Simulation summary

## interstitial O in amorphous In-Ga oxide (In:Ga = 1:2), at a site where it rests at charge 0 as a peroxide ion, with O bonded to Ga at 2.00 Å, In at 2.27 Å, and O bonded to Ga at 1.91 Å, Ga at 2.02 Å, Fermi level at the conduction band minimum, against ½O2
DD-PBE0 results
remark: a learned potential made the glass; not checked against measurements, and a related check on crystals missed; a single hole may be bound too weakly; one site in one model
E$_{form}$, charge state -1: -0.26 eV